Q: What does DFT (PBEsol) give for Y₂ScInGa₂N₆ in No. 8?
A: The directional harmonic mean hole mass ⟨1/mh*⟩⁻¹ is 0.622 m_0.

Task: estimate the DFT-LDA result for InGaSc₆N₈ in No. 42.
Answer: directional harmonic mean hole mass ⟨1/mh*⟩⁻¹ 0.397 m_0

Q: What does r2SCAN meta-GGA give for Al₄Sb₃As in No. 215?
A: The directional harmonic mean hole mass ⟨1/mh*⟩⁻¹ is 0.207 m_0, the G_Hill is 34.90 GPa, the Hill-averaged Young's modulus is 87.66 GPa, the highest Gamma-point phonon wavenumber of the calculated cell is 358.0 cm⁻¹ and the enthalpy of mixing ΔH_mix from the F4̄3m end members AlSb and AlAs is 27.52 meV/atom.

Task: estimate the r2SCAN meta-GGA result for Y₂AlGaO₆ in No. 148.
Answer: directional harmonic mean hole mass ⟨1/mh*⟩⁻¹ 1.099 m_0